First-principles data

| crystal | symmetry | system | theory | remark | highest zone-center phonon frequency [cm-1] |
|---|---|---|---|---|---|
| rhombohedral CdSiN2 | R3m, rhombohedral | on the lattice of ZnSiN2 | PET-OMat-S (machine-learned potential) | without LO-TO splitting | 1189 |
| AgIn | P4/mmm | +1.2% biaxial strain in the (001) plane | DFT-PBE | without LO-TO splitting | 124 |
| cubic KCuH3 | Pm-3m, cubic | on the lattice of KCrH3 | DFT-PBEsol | without LO-TO splitting | 891 |
| GaTe | - | 2D form, +3% uniaxial strain in its plane, at right angles to a shortest lattice vector, other dimensions held | PET-MAD-S 1.6+D3(BJ) (machine-learned potential) | without LO-TO splitting | 288 |
| In3AlNAs3 | P3m1 | - | GFN1-xTB (tight binding) | without LO-TO splitting | 551 |
| β-MgCl2 | - | +0.5% biaxial strain in the (0001) plane | DFT (LDA) | without LO-TO splitting | 352 |
| trigonal ordered In0.25Ga0.75Te0.25Se0.75 | P3m1, trigonal | +1.5% biaxial strain in the (0001) plane | r2SCAN+rVV10 | without LO-TO splitting | 292 |
| Hf3S4Se2 | P3m1 | - | PET-MAD-S 1.6+D3(BJ) (machine-learned potential) | without LO-TO splitting | 321 |
| ordered W0.5Mo0.5S2 | - | 2D form | DFT-PBE | without LO-TO splitting | 447 |
| CsCl-type RuSi | - | - | DFT-PBEsol | without LO-TO splitting | 238 |
| alpha-LiGaO2 | R-3m | +2.4% uniaxial strain along [11-20] | DFT-PBEsol | without LO-TO splitting | 559 |
| tetragonal K3Cl2Br | I4/mmm, tetragonal | +3% uniaxial strain along [110] | DFT-PBEsol | without LO-TO splitting | 148 |